Relaxed structures from a DFT study of the reaction O-Zr(NMe2)3* + N2H4 → O-Zr(NMe2)2(NHNH2)* + HNMe2 (co-reactant's ligand exchange; following O-H* + Zr(NMe2)4 → O-Zr(NMe2)3* + HNMe2; the grafted Zr is bonded to one O and one OH of the surface) on α-cristobalite SiO2(101) with 4.9 single silanols per nm²

They can include metastable forms, forms that only their symmetry keeps from distorting, and reference structures, such as a clean host or a free molecule. Many lattices were held, and may come from another functional. Learned potentials proposed many of the starting structures, and made any amorphous part.

A slab (6 C, 37 H, 5 N, 64 O, 32 Si and 1 Zr atoms), relaxed in r2SCAN+rVV10 with the first 40 atoms held:
145
Lattice="12.8567 0 0 -2.0524 12.6918 0 0 0 27.5" pbc="T T F"
H 7.08 2.814 6
H 3.353 5.987 6
H -0.375 9.16 6
H 8.755 12.333 6
H 1.73 0.184 6.474
H 10.859 3.357 6.474
H 7.132 6.53 6.474
H 3.405 9.703 6.474
O 5.86 1.102 7.332
O 2.133 4.275 7.332
O 11.262 7.448 7.332
O 7.535 10.621 7.332
Si 6.589 2.542 7.355
Si 2.862 5.715 7.355
Si -0.866 8.888 7.355
Si 8.264 12.061 7.355
Si 2.254 0.294 7.843
O 9.266 0.518 7.774
Si 11.383 3.467 7.843
O 5.539 3.691 7.774
Si 7.656 6.64 7.843
O 1.812 6.864 7.774
Si 3.929 9.813 7.843
O 10.942 10.037 7.774
O 0 2.816 7.898
O 9.129 5.989 7.898
O 5.402 9.162 7.898
O 1.675 12.335 7.898
Si 5.232 0.017 8.345
O 2.383 1.84 8.29
Si 1.505 3.19 8.345
O 11.512 5.013 8.29
Si 10.634 6.363 8.345
O 7.785 8.186 8.29
Si 6.907 9.536 8.345
O 4.058 11.358 8.29
O 7.806 2.577 8.414
O 4.078 5.75 8.414
O 0.351 8.923 8.414
O 9.48 12.096 8.414
Si 9.108 1.72 8.854
O 10.407 2.678 8.866
Si 5.378 4.89 8.851
O 6.678 5.85 8.865
Si 1.653 8.067 8.85
O 2.956 9.021 8.865
Si 10.781 11.237 8.857
O -0.776 12.195 8.865
O 5.222 0.683 9.814
O 1.52 3.845 9.814
O 10.652 7 9.827
O 6.903 10.179 9.83
O 5.191 4.287 10.336
O 1.48 7.478 10.344
O 8.943 1.147 10.36
O 10.588 10.66 10.355
O 0.061 2.175 11.227
Si 0.838 3.599 11.249
O 9.147 5.37 11.241
O 1.708 11.711 11.203
Si 4.526 0.443 11.252
Si 9.966 6.769 11.263
O 5.454 8.54 11.279
Si 6.248 9.95 11.282
O 3.533 1.66 11.618
O -0.203 4.799 11.561
O 8.966 7.995 11.588
O 5.233 11.155 11.646
Si 9.414 1.386 11.894
Si 5.641 4.515 11.874
Si 1.92 7.72 11.883
Si 11.079 10.874 11.888
O -0.314 10.261 12.137
O 10.876 0.786 12.2
O 7.112 3.907 12.158
O 5.776 6.092 12.196
O 3.39 7.119 12.203
O 2.047 9.289 12.233
O 5.728 0.468 12.346
O 9.507 2.955 12.255
O -1.672 12.442 12.254
Si 12.44 1.144 12.392
O 1.984 3.645 12.38
Si 8.652 4.319 12.378
O 11.114 6.768 12.405
Si 4.953 7.461 12.387
O 7.421 9.981 12.398
Si 1.231 10.695 12.397
Si -0.405 5.91 12.724
Si 8.743 9.112 12.741
Si 4.998 12.337 12.719
O 8.344 0.604 12.836
Si 3.293 2.772 12.79
O 4.576 3.774 12.829
O 0.862 6.91 12.804
O 10.015 10.101 12.844
O -0.127 1.829 13.843
O 8.882 5 13.845
O 1.571 11.395 13.784
O 5.221 8.065 13.88
H 0.802 1.807 14.136
O -0.707 5.172 14.148
H 6.155 8.142 14.132
O 2.935 2.12 14.208
H 9.792 4.959 14.174
O 8.375 8.379 14.154
H 3.007 9.207 14.163
O 4.635 11.719 14.211
H -0.355 4.279 14.259
H 8.75 7.504 14.308
H 6.261 1.695 14.387
H 3.651 1.63 14.798
H 5.351 11.385 14.763
H -0.477 11.247 15.098
H 5.499 3.038 15.231
N 2.781 9.267 15.154
H 1.618 7.608 15.347
N 1.506 8.618 15.319
C 5.858 2.005 15.351
H 3.53 8.785 15.646
Zr 2.529 11.657 15.593
N 4.775 1.129 15.793
H 6.684 2.041 16.077
H 1.118 8.944 16.198
C -0.499 11.237 16.188
H -0.993 10.306 16.512
H -1.13 12.071 16.532
H 7.214 0.186 16.739
N 0.847 11.343 16.734
H 3.962 2.725 16.931
C 4.253 1.67 17.053
N 3.964 11.179 17.075
H 6.085 11.39 17.055
C 5.164 11.95 17.317
H 3.373 1.114 17.377
H 4.832 9.286 17.548
H 3.065 9.399 17.758
C 4.003 9.957 17.846
H 5.006 1.625 17.855
C 0.807 11.296 18.183
H 5.273 12.224 18.379
H 0.383 10.345 18.546
H 1.808 11.416 18.603
H 0.169 12.097 18.59
H 4.148 10.164 18.919

A slab (6 C, 37 H, 5 N, 64 O, 32 Si and 1 Zr atoms), relaxed in r2SCAN+rVV10 with the first 40 atoms held:
145
Lattice="12.8567 0 0 -2.0524 12.6918 0 0 0 27.5" pbc="T T F"
H 7.08 2.814 6
H 3.353 5.987 6
H -0.375 9.16 6
H 8.755 12.333 6
H 1.73 0.184 6.474
H 10.859 3.357 6.474
H 7.132 6.53 6.474
H 3.405 9.703 6.474
O 5.86 1.102 7.332
O 2.133 4.275 7.332
O 11.262 7.448 7.332
O 7.535 10.621 7.332
Si 6.589 2.542 7.355
Si 2.862 5.715 7.355
Si -0.866 8.888 7.355
Si 8.264 12.061 7.355
Si 2.254 0.294 7.843
O 9.266 0.518 7.774
Si 11.383 3.467 7.843
O 5.539 3.691 7.774
Si 7.656 6.64 7.843
O 1.812 6.864 7.774
Si 3.929 9.813 7.843
O 10.942 10.037 7.774
O 0 2.816 7.898
O 9.129 5.989 7.898
O 5.402 9.162 7.898
O 1.675 12.335 7.898
Si 5.232 0.017 8.345
O 2.383 1.84 8.29
Si 1.505 3.19 8.345
O 11.512 5.013 8.29
Si 10.634 6.363 8.345
O 7.785 8.186 8.29
Si 6.907 9.536 8.345
O 4.058 11.358 8.29
O 7.806 2.577 8.414
O 4.078 5.75 8.414
O 0.351 8.923 8.414
O 9.48 12.096 8.414
Si 1.653 8.066 8.847
Si 9.108 1.72 8.855
O 10.407 2.679 8.866
Si 5.378 4.89 8.852
O 6.678 5.85 8.865
O 2.955 9.021 8.867
Si 10.781 11.238 8.855
O -0.776 12.195 8.865
O 5.232 0.687 9.812
O 1.518 3.845 9.815
O 10.657 7.001 9.826
O 6.898 10.181 9.83
O 5.189 4.29 10.339
O 1.474 7.469 10.34
O 10.585 10.653 10.349
O 8.95 1.146 10.362
Si 4.531 0.452 11.248
O 0.053 2.196 11.246
O 9.156 5.372 11.243
O 1.707 11.722 11.186
Si 0.846 3.611 11.257
Si 9.97 6.773 11.262
O 5.46 8.537 11.282
Si 6.251 9.949 11.287
O 3.537 1.667 11.61
O -0.174 4.83 11.57
O 8.969 7.999 11.582
O 5.234 11.149 11.666
Si 9.419 1.386 11.896
Si 5.642 4.512 11.877
Si 1.928 7.723 11.869
Si 11.08 10.875 11.879
O -0.311 10.26 12.125
O 10.88 0.787 12.21
O 7.116 3.908 12.15
O 5.775 6.088 12.205
O 3.392 7.118 12.192
O 2.047 9.292 12.216
O -1.666 12.446 12.228
O 5.728 0.464 12.348
O 9.512 2.957 12.255
Si 12.445 1.145 12.4
O 1.996 3.655 12.382
Si 8.655 4.319 12.378
O 11.119 6.783 12.405
Si 4.956 7.46 12.391
O 7.429 9.983 12.397
Si 1.234 10.703 12.373
Si -0.398 5.934 12.732
Si 8.75 9.112 12.74
Si 5 12.339 12.731
O 8.345 0.608 12.836
Si 3.297 2.767 12.797
O 4.584 3.766 12.835
O 0.862 6.955 12.826
O 10.023 10.102 12.842
O 8.88 5 13.845
O 1.577 11.369 13.771
O -0.108 1.797 13.859
O 5.216 8.068 13.882
H 0.827 1.789 14.139
H 6.147 8.125 14.146
O 2.933 2.098 14.201
H 9.783 4.942 14.19
O -0.706 5.218 14.162
O 8.388 8.377 14.152
H 2.835 9.194 14.166
O 4.636 11.741 14.231
H -0.273 4.375 14.344
H 8.759 7.499 14.303
H 6.183 1.735 14.368
H 3.661 1.615 14.828
H 5.345 11.381 14.777
H 1.391 7.766 14.993
H -0.456 11.905 14.95
N 2.757 9.255 15.181
H 5.475 3.06 15.286
C 5.817 2.017 15.355
H 3.589 8.81 15.555
Zr 2.515 11.656 15.602
N 1.617 8.504 15.657
H 0.837 9.154 15.681
N 4.725 1.147 15.792
C -0.556 11.664 16.01
H 6.666 2.008 16.055
H -1.214 10.784 16.105
H -1.074 12.501 16.505
N 0.746 11.427 16.615
H 3.888 2.734 16.927
H 6.927 0.298 17.022
C 4.198 1.685 17.054
N 3.86 11.144 17.133
H 3.333 1.109 17.385
H 5.913 11.609 17.429
H 3.118 9.231 17.642
H 4.898 9.352 17.637
C 4.907 12.046 17.57
H 4.956 1.66 17.851
C 3.96 9.894 17.859
C 0.598 11.112 18.024
H 0.006 10.194 18.169
H 1.572 10.972 18.494
H 0.073 11.92 18.558
H 4.823 12.282 18.644
H 3.96 10.072 18.947

A slab (6 C, 33 H, 3 N, 64 O, 32 Si and 1 Zr atoms), relaxed in r2SCAN+rVV10 with the first 40 atoms held:
139
Lattice="12.8567 0 0 -2.0524 12.6918 0 0 0 27.5" pbc="T T F"
H 7.08 2.814 6
H 3.353 5.987 6
H -0.375 9.16 6
H 8.755 12.333 6
H 1.73 0.184 6.474
H 10.859 3.357 6.474
H 7.132 6.53 6.474
H 3.405 9.703 6.474
O 5.86 1.102 7.332
O 2.133 4.275 7.332
O 11.262 7.448 7.332
O 7.535 10.621 7.332
Si 6.589 2.542 7.355
Si 2.862 5.715 7.355
Si -0.866 8.888 7.355
Si 8.264 12.061 7.355
Si 2.254 0.294 7.843
O 9.266 0.518 7.774
Si 11.383 3.467 7.843
O 5.539 3.691 7.774
Si 7.656 6.64 7.843
O 1.812 6.864 7.774
Si 3.929 9.813 7.843
O 10.942 10.037 7.774
O 0 2.816 7.898
O 9.129 5.989 7.898
O 5.402 9.162 7.898
O 1.675 12.335 7.898
Si 5.232 0.017 8.345
O 2.383 1.84 8.29
Si 1.505 3.19 8.345
O 11.512 5.013 8.29
Si 10.634 6.363 8.345
O 7.785 8.186 8.29
Si 6.907 9.536 8.345
O 4.058 11.358 8.29
O 7.806 2.577 8.414
O 4.078 5.75 8.414
O 0.351 8.923 8.414
O 9.48 12.096 8.414
Si 9.108 1.72 8.854
O 10.408 2.677 8.867
Si 5.378 4.892 8.853
O 6.68 5.849 8.865
Si 1.652 8.063 8.853
O 2.953 9.021 8.866
Si 10.779 11.238 8.853
O -0.775 12.193 8.867
O 5.23 0.685 9.814
O 1.524 3.831 9.823
O 10.66 7.004 9.825
O 6.913 10.187 9.825
O 1.472 7.458 10.341
O 10.562 10.661 10.347
O 8.939 1.143 10.358
O 5.194 4.315 10.35
O 9.194 5.343 11.236
O 5.473 8.512 11.236
O 1.727 11.707 11.199
Si 4.545 0.439 11.255
O 0.072 2.167 11.25
Si 0.855 3.588 11.266
Si 9.986 6.757 11.263
Si 6.259 9.927 11.272
O 3.547 1.647 11.634
O -0.169 4.799 11.588
O 8.966 7.966 11.593
O 5.23 11.117 11.651
Si 9.41 1.363 11.894
Si 5.662 4.53 11.886
Si 1.936 7.699 11.876
Si 11.072 10.857 11.874
O 7.134 3.917 12.146
O -0.316 10.23 12.069
O 10.876 0.758 12.182
O 3.408 7.092 12.159
O 2.057 9.269 12.204
O 9.513 2.929 12.27
O 5.792 6.099 12.253
Si 1.226 10.653 12.343
O -1.665 12.422 12.258
O 5.744 0.464 12.351
Si 12.435 1.12 12.395
O 2.005 3.623 12.397
Si 8.678 4.306 12.378
O 11.138 6.776 12.399
Si 4.956 7.472 12.376
O 7.428 9.955 12.391
Si -0.388 5.918 12.74
Si 8.749 9.088 12.742
Si 5.001 12.3 12.724
O 8.34 0.577 12.83
Si 3.327 2.77 12.798
O 4.611 3.764 12.84
O 0.879 6.921 12.829
O 10.024 10.076 12.838
O 8.906 4.995 13.841
O 5.209 8.158 13.838
O 1.506 11.31 13.765
O -0.158 1.788 13.859
H 6.133 8.153 14.132
H 0.767 1.794 14.156
O 2.991 2.123 14.229
H 9.816 4.955 14.172
O -0.732 5.195 14.161
O 8.39 8.362 14.16
O 4.626 11.669 14.202
H -0.316 4.343 14.337
H 8.748 7.476 14.302
H 4.924 10.771 14.407
H 6.342 1.55 14.479
H 3.705 1.672 14.82
H -0.323 12.562 15.164
H 5.751 2.92 15.404
C 5.995 1.849 15.467
Zr 2.401 11.688 15.519
H 1.966 8.927 15.73
H 3.576 8.189 15.764
N 4.82 1.081 15.885
H -1.278 11.315 15.977
C -0.503 12.083 16.131
H 6.831 1.743 16.175
C 2.909 8.883 16.292
N 3.496 10.209 16.411
H 5.499 9.557 16.634
N 0.721 11.505 16.658
H 1.132 0.152 16.811
H 4.018 2.743 16.93
C 4.285 1.691 17.108
C 4.753 10.208 17.121
H 5.171 11.218 17.171
H 2.675 8.456 17.28
H 3.393 1.16 17.445
H -0.243 10.035 17.834
H 5.023 1.676 17.924
C 0.502 10.842 17.923
H 4.638 9.841 18.153
H 1.435 10.41 18.293
H 0.126 11.543 18.686

A slab (6 C, 33 H, 3 N, 64 O, 32 Si and 1 Zr atoms), relaxed in r2SCAN+rVV10 with the first 40 atoms held:
139
Lattice="12.8567 0 0 -2.0524 12.6918 0 0 0 27.5" pbc="T T F"
H 7.08 2.814 6
H 3.353 5.987 6
H -0.375 9.16 6
H 8.755 12.333 6
H 1.73 0.184 6.474
H 10.859 3.357 6.474
H 7.132 6.53 6.474
H 3.405 9.703 6.474
O 5.86 1.102 7.332
O 2.133 4.275 7.332
O 11.262 7.448 7.332
O 7.535 10.621 7.332
Si 6.589 2.542 7.355
Si 2.862 5.715 7.355
Si -0.866 8.888 7.355
Si 8.264 12.061 7.355
Si 2.254 0.294 7.843
O 9.266 0.518 7.774
Si 11.383 3.467 7.843
O 5.539 3.691 7.774
Si 7.656 6.64 7.843
O 1.812 6.864 7.774
Si 3.929 9.813 7.843
O 10.942 10.037 7.774
O 0 2.816 7.898
O 9.129 5.989 7.898
O 5.402 9.162 7.898
O 1.675 12.335 7.898
Si 5.232 0.017 8.345
O 2.383 1.84 8.29
Si 1.505 3.19 8.345
O 11.512 5.013 8.29
Si 10.634 6.363 8.345
O 7.785 8.186 8.29
Si 6.907 9.536 8.345
O 4.058 11.358 8.29
O 7.806 2.577 8.414
O 4.078 5.75 8.414
O 0.351 8.923 8.414
O 9.48 12.096 8.414
Si 9.108 1.72 8.853
O 10.408 2.678 8.867
Si 5.378 4.892 8.853
O 6.681 5.85 8.866
Si 1.651 8.063 8.852
O 2.953 9.021 8.866
Si 10.779 11.238 8.853
O -0.775 12.193 8.867
O 5.23 0.681 9.816
O 1.526 3.831 9.823
O 10.66 7.003 9.825
O 6.91 10.185 9.826
O 1.466 7.454 10.337
O 10.567 10.662 10.348
O 8.939 1.142 10.357
O 5.196 4.319 10.353
O 0.072 2.165 11.248
O 9.187 5.346 11.235
O 5.468 8.514 11.241
O 1.721 11.71 11.209
Si 4.543 0.441 11.257
Si 0.855 3.587 11.264
Si 9.982 6.759 11.262
Si 6.256 9.927 11.274
O 3.548 1.651 11.633
O -0.172 4.796 11.584
O 8.966 7.97 11.59
O 5.229 11.119 11.654
Si 9.41 1.365 11.892
Si 5.661 4.534 11.89
Si 1.932 7.695 11.871
Si 11.072 10.858 11.877
O -0.317 10.231 12.08
O 10.875 0.76 12.183
O 7.131 3.92 12.154
O 3.403 7.085 12.15
O 2.057 9.265 12.195
O 9.512 2.931 12.266
O 5.79 6.102 12.259
Si 1.228 10.648 12.348
O -1.666 12.423 12.261
O 5.741 0.464 12.356
Si 12.435 1.121 12.394
O 2.002 3.625 12.398
Si 8.677 4.308 12.379
O 11.134 6.773 12.399
Si 4.948 7.473 12.379
O 7.425 9.955 12.393
Si -0.391 5.915 12.736
Si 8.746 9.088 12.743
Si 5.001 12.303 12.725
O 8.339 0.581 12.828
Si 3.325 2.771 12.8
O 4.608 3.768 12.842
O 0.874 6.919 12.825
O 10.021 10.078 12.838
O 8.913 4.995 13.841
O 5.184 8.16 13.842
O 1.518 11.291 13.774
O -0.157 1.793 13.857
H 0.767 1.788 14.159
O 2.989 2.12 14.228
H 9.826 4.959 14.165
O -0.73 5.189 14.157
H 6.103 8.147 14.151
O 8.389 8.359 14.159
O 4.625 11.674 14.206
H -0.327 4.327 14.318
H 8.749 7.475 14.301
H 4.951 10.79 14.424
H 6.343 1.579 14.469
H 3.71 1.691 14.83
H -0.409 12.399 15.082
H 5.785 2.941 15.425
C 6.012 1.866 15.466
Zr 2.414 11.715 15.516
N 4.829 1.111 15.883
H 2.106 8.828 15.957
H 3.772 8.239 16.072
H -1.303 11.262 16.102
C -0.535 12.05 16.111
H 6.853 1.735 16.163
C 3.04 8.923 16.525
N 3.506 10.297 16.51
N 0.723 11.558 16.646
H 1.122 0.197 16.707
H 5.559 9.888 16.857
H 4.081 2.767 16.975
C 4.316 1.702 17.124
H 5.037 11.543 17.229
C 4.726 10.492 17.258
H 3.409 1.191 17.448
H 2.837 8.577 17.551
H 5.055 1.644 17.937
H -0.176 10.228 18.021
C 0.565 11.042 17.988
H 4.607 10.209 18.316
H 1.516 10.659 18.365
H 0.213 11.824 18.681

A slab (4 C, 30 H, 4 N, 64 O, 32 Si and 1 Zr atoms), relaxed in r2SCAN+rVV10 with the first 40 atoms held:
135
Lattice="12.8567 0 0 -2.0524 12.6918 0 0 0 27.5" pbc="T T F"
H 7.08 2.814 6
H 3.353 5.987 6
H -0.375 9.16 6
H 8.755 12.333 6
H 1.73 0.184 6.474
H 10.859 3.357 6.474
H 7.132 6.53 6.474
H 3.405 9.703 6.474
O 5.86 1.102 7.332
O 2.133 4.275 7.332
O 11.262 7.448 7.332
O 7.535 10.621 7.332
Si 6.589 2.542 7.355
Si 2.862 5.715 7.355
Si -0.866 8.888 7.355
Si 8.264 12.061 7.355
Si 2.254 0.294 7.843
O 9.266 0.518 7.774
Si 11.383 3.467 7.843
O 5.539 3.691 7.774
Si 7.656 6.64 7.843
O 1.812 6.864 7.774
Si 3.929 9.813 7.843
O 10.942 10.037 7.774
O 0 2.816 7.898
O 9.129 5.989 7.898
O 5.402 9.162 7.898
O 1.675 12.335 7.898
Si 5.232 0.017 8.345
O 2.383 1.84 8.29
Si 1.505 3.19 8.345
O 11.512 5.013 8.29
Si 10.634 6.363 8.345
O 7.785 8.186 8.29
Si 6.907 9.536 8.345
O 4.058 11.358 8.29
O 7.806 2.577 8.414
O 4.078 5.75 8.414
O 0.351 8.923 8.414
O 9.48 12.096 8.414
Si 9.108 1.719 8.854
O 10.408 2.677 8.867
Si 5.379 4.893 8.854
O 6.681 5.849 8.865
Si 1.65 8.062 8.852
O 2.952 9.02 8.865
Si 10.779 11.238 8.855
O -0.775 12.194 8.866
O 5.209 0.671 9.825
O 1.52 3.846 9.814
O 10.663 7.011 9.821
O 6.929 10.186 9.823
O 1.467 7.442 10.332
O 8.936 1.145 10.358
O 5.203 4.321 10.357
O 10.57 10.665 10.351
O 0.095 2.169 11.246
O 9.197 5.355 11.232
O 5.462 8.528 11.225
Si 4.557 0.449 11.289
Si 0.852 3.603 11.255
Si 9.986 6.772 11.257
Si 6.263 9.934 11.263
O 1.725 11.727 11.282
O -0.189 4.799 11.578
O 8.966 7.98 11.582
O 5.247 11.14 11.617
O 3.572 1.665 11.686
Si 9.42 1.371 11.89
Si 5.675 4.551 11.89
Si 1.937 7.689 11.863
Si 11.079 10.86 11.88
O 3.411 7.08 12.138
O -0.316 10.225 12.084
O 10.889 0.769 12.166
O 7.144 3.934 12.161
O 5.809 6.122 12.245
O 2.062 9.258 12.174
O 9.522 2.938 12.26
O -1.657 12.426 12.263
O 5.781 0.477 12.361
Si 12.447 1.126 12.39
O 2.014 3.671 12.37
Si 8.693 4.318 12.377
O 11.139 6.793 12.393
Si 4.952 7.484 12.364
O 7.42 9.955 12.395
Si 1.227 10.632 12.39
Si -0.394 5.923 12.73
Si 8.747 9.093 12.741
Si 5.031 12.295 12.721
O 8.361 0.587 12.841
Si 3.325 2.824 12.807
O 0.883 6.911 12.822
O 10.018 10.087 12.838
O 4.624 3.796 12.856
O 8.942 5.002 13.839
O 5.185 8.178 13.825
O -0.161 1.808 13.851
O 1.5 11.191 13.85
H 9.862 4.982 14.145
O -0.748 5.199 14.149
H 6.1 8.155 14.143
H 0.759 1.821 14.163
O 8.393 8.355 14.152
O 4.709 11.615 14.189
O 2.94 2.241 14.259
H -0.34 4.341 14.32
H 8.76 7.474 14.294
H 4.959 10.689 14.325
H 5.661 1.413 14.627
H 3.662 1.869 14.855
N 5.033 1.034 15.33
H 1.913 0.184 15.369
Zr 2.479 11.64 15.567
H 3.311 8.099 15.706
H 1.814 9.037 15.825
H 6.807 0.666 16.317
C 2.789 8.859 16.305
H -1.175 11.772 16.285
N 3.55 10.096 16.397
C -0.31 12.449 16.363
N 5.807 0.643 16.495
H 5.463 9.187 16.503
N 0.872 11.746 16.824
H 1.461 0.581 17.039
C 4.827 9.912 17.037
H 5.366 10.862 17.091
H 5.592 1.228 17.295
H 2.58 8.432 17.299
H -0.173 10.36 18.032
H 4.715 9.533 18.067
C 0.653 11.088 18.092
H 1.554 10.557 18.406
H 0.389 11.809 18.883

A slab (4 C, 30 H, 4 N, 64 O, 32 Si and 1 Zr atoms), relaxed in r2SCAN+rVV10 with the first 40 atoms held:
135
Lattice="12.8567 0 0 -2.0524 12.6918 0 0 0 27.5" pbc="T T F"
H 7.08 2.814 6
H 3.353 5.987 6
H -0.375 9.16 6
H 8.755 12.333 6
H 1.73 0.184 6.474
H 10.859 3.357 6.474
H 7.132 6.53 6.474
H 3.405 9.703 6.474
O 5.86 1.102 7.332
O 2.133 4.275 7.332
O 11.262 7.448 7.332
O 7.535 10.621 7.332
Si 6.589 2.542 7.355
Si 2.862 5.715 7.355
Si -0.866 8.888 7.355
Si 8.264 12.061 7.355
Si 2.254 0.294 7.843
O 9.266 0.518 7.774
Si 11.383 3.467 7.843
O 5.539 3.691 7.774
Si 7.656 6.64 7.843
O 1.812 6.864 7.774
Si 3.929 9.813 7.843
O 10.942 10.037 7.774
O 0 2.816 7.898
O 9.129 5.989 7.898
O 5.402 9.162 7.898
O 1.675 12.335 7.898
Si 5.232 0.017 8.345
O 2.383 1.84 8.29
Si 1.505 3.19 8.345
O 11.512 5.013 8.29
Si 10.634 6.363 8.345
O 7.785 8.186 8.29
Si 6.907 9.536 8.345
O 4.058 11.358 8.29
O 7.806 2.577 8.414
O 4.078 5.75 8.414
O 0.351 8.923 8.414
O 9.48 12.096 8.414
Si 9.107 1.719 8.854
O 10.407 2.676 8.867
Si 5.379 4.894 8.854
O 6.681 5.849 8.865
Si 1.65 8.063 8.853
O 2.954 9.019 8.865
Si 10.78 11.238 8.855
O -0.775 12.194 8.865
O 5.223 0.672 9.821
O 1.523 3.833 9.821
O 10.657 7.006 9.824
O 6.938 10.183 9.821
O 1.46 7.462 10.34
O 8.922 1.145 10.357
O 5.2 4.334 10.361
O 10.573 10.668 10.353
O 0.06 2.176 11.245
O 9.184 5.358 11.244
O 5.454 8.531 11.221
O 1.698 11.723 11.236
Si 4.541 0.442 11.267
Si 0.852 3.592 11.263
Si 9.98 6.771 11.262
Si 6.256 9.937 11.255
O 3.559 1.669 11.63
O -0.17 4.806 11.581
O 8.964 7.983 11.588
O 5.242 11.151 11.584
Si 9.394 1.368 11.892
Si 5.657 4.561 11.899
Si 1.921 7.71 11.875
Si 11.064 10.87 11.887
O 3.395 7.102 12.146
O -0.331 10.242 12.113
O 10.861 0.764 12.166
O 7.125 3.948 12.18
O 2.045 9.279 12.199
O 9.497 2.936 12.262
O 5.782 6.131 12.272
O -1.678 12.437 12.267
O 5.739 0.446 12.364
Si 12.417 1.133 12.389
O 2.002 3.623 12.393
Si 8.677 4.319 12.387
O 11.133 6.785 12.398
Si 4.936 7.502 12.37
O 7.404 9.956 12.395
Si 1.215 10.662 12.381
Si -0.394 5.922 12.735
Si 8.733 9.098 12.743
Si 5.006 12.289 12.705
O 8.329 0.587 12.839
Si 3.331 2.781 12.801
O 0.87 6.928 12.83
O 10 10.096 12.839
O 4.606 3.795 12.857
O 5.165 8.221 13.823
O 1.511 11.286 13.815
O -0.197 1.816 13.851
O 8.927 4.993 13.854
H 6.078 8.193 14.149
O 4.695 11.536 14.142
H 0.701 1.749 14.21
O 3.049 2.11 14.231
H 9.848 4.975 14.158
O -0.743 5.188 14.15
O 8.377 8.363 14.155
H 4.908 10.591 14.202
H -0.351 4.319 14.302
H 8.754 7.488 14.306
H 3.766 2.211 14.97
H -0.446 12.527 15.11
H 5.617 2.986 15.359
Zr 2.571 11.86 15.431
H 6.684 1.062 15.519
N 5.676 0.979 15.62
N 5.084 2.267 15.843
H 3.1 8.216 16.098
H 1.633 9.21 16.116
C -0.378 12.592 16.199
N 3.415 10.285 16.43
H 1.367 0.916 16.503
C 2.619 9.081 16.579
H 5.306 9.339 16.56
H -1.113 11.891 16.626
N 0.964 12.28 16.639
H 5.084 2.498 16.835
H 5.299 11.087 16.884
C 4.729 10.162 17.015
H 2.454 8.83 17.639
H 4.675 9.954 18.096
C 1.065 12.255 18.083
H 2.083 12 18.395
H 2.863 0.541 18.525
H 0.382 11.512 18.526

A slab (4 C, 30 H, 4 N, 64 O, 32 Si and 1 Zr atoms), relaxed in r2SCAN+rVV10 with the first 40 atoms held:
135
Lattice="12.8567 0 0 -2.0524 12.6918 0 0 0 27.5" pbc="T T F"
H 7.08 2.814 6
H 3.353 5.987 6
H -0.375 9.16 6
H 8.755 12.333 6
H 1.73 0.184 6.474
H 10.859 3.357 6.474
H 7.132 6.53 6.474
H 3.405 9.703 6.474
O 5.86 1.102 7.332
O 2.133 4.275 7.332
O 11.262 7.448 7.332
O 7.535 10.621 7.332
Si 6.589 2.542 7.355
Si 2.862 5.715 7.355
Si -0.866 8.888 7.355
Si 8.264 12.061 7.355
Si 2.254 0.294 7.843
O 9.266 0.518 7.774
Si 11.383 3.467 7.843
O 5.539 3.691 7.774
Si 7.656 6.64 7.843
O 1.812 6.864 7.774
Si 3.929 9.813 7.843
O 10.942 10.037 7.774
O 0 2.816 7.898
O 9.129 5.989 7.898
O 5.402 9.162 7.898
O 1.675 12.335 7.898
Si 5.232 0.017 8.345
O 2.383 1.84 8.29
Si 1.505 3.19 8.345
O 11.512 5.013 8.29
Si 10.634 6.363 8.345
O 7.785 8.186 8.29
Si 6.907 9.536 8.345
O 4.058 11.358 8.29
O 7.806 2.577 8.414
O 4.078 5.75 8.414
O 0.351 8.923 8.414
O 9.48 12.096 8.414
Si 9.109 1.72 8.854
O 10.408 2.678 8.866
Si 5.378 4.892 8.855
O 6.68 5.849 8.865
Si 1.651 8.062 8.852
O 2.952 9.021 8.865
Si 10.779 11.238 8.855
O -0.775 12.193 8.866
O 5.21 0.665 9.827
O 1.517 3.855 9.807
O 10.66 7.013 9.821
O 6.929 10.186 9.822
O 1.468 7.445 10.334
O 8.947 1.149 10.362
O 5.197 4.32 10.358
O 10.57 10.664 10.35
O 0.093 2.183 11.245
O 9.179 5.37 11.231
O 5.443 8.547 11.231
Si 4.543 0.464 11.287
Si 0.853 3.617 11.25
Si 9.978 6.78 11.257
Si 6.252 9.949 11.259
O 1.706 11.743 11.295
O -0.191 4.812 11.57
O 8.964 7.995 11.581
O 5.245 11.168 11.599
O 3.561 1.69 11.652
Si 9.422 1.387 11.896
Si 5.663 4.555 11.893
Si 1.93 7.697 11.866
Si 11.068 10.869 11.881
O -0.329 10.233 12.1
O 10.89 0.794 12.192
O 7.133 3.942 12.166
O 5.799 6.13 12.234
O 3.402 7.093 12.154
O 2.052 9.269 12.172
O 9.514 2.956 12.258
O -1.663 12.437 12.253
O 5.759 0.493 12.37
Si 12.454 1.143 12.395
O 2.019 3.692 12.357
Si 8.68 4.332 12.378
O 11.128 6.794 12.397
Si 4.945 7.493 12.367
O 7.405 9.966 12.395
Si 1.215 10.64 12.395
Si -0.4 5.927 12.728
Si 8.735 9.106 12.739
Si 5.02 12.322 12.703
O 8.354 0.601 12.837
Si 3.319 2.823 12.803
O 0.871 6.924 12.823
O 10.002 10.104 12.839
O 4.615 3.806 12.867
O 8.927 5.021 13.838
O 5.196 8.176 13.831
O -0.118 1.819 13.852
O 1.496 11.192 13.86
H 0.815 1.845 14.129
O -0.743 5.193 14.146
H 6.117 8.156 14.134
O 8.378 8.365 14.15
O 2.935 2.184 14.22
H 9.844 4.988 14.152
O 4.673 11.614 14.156
H -0.348 4.326 14.3
H 8.742 7.482 14.286
H 5.027 10.728 14.321
H 5.979 1.282 15.147
H 3.556 2.19 15.059
H -0.195 12.647 15.348
Zr 2.572 11.587 15.517
N 5.338 0.843 15.803
H 3.477 8.029 15.834
H 1.944 8.914 15.91
N 4.452 1.892 16.275
C 2.93 8.806 16.387
N 3.642 10.073 16.386
C -0.26 12.325 16.391
H 5.586 9.239 16.471
H -1.063 11.574 16.46
H 4.998 2.597 16.77
N 1.01 11.781 16.842
H 5.459 10.951 16.942
H 1.475 0.5 16.994
H 3.865 1.441 16.975
C 4.953 9.982 16.983
H 2.751 8.442 17.411
H 4.899 9.677 18.041
C 0.93 11.288 18.201
H 0.16 10.506 18.302
H 1.889 10.866 18.511
H 0.665 12.089 18.911
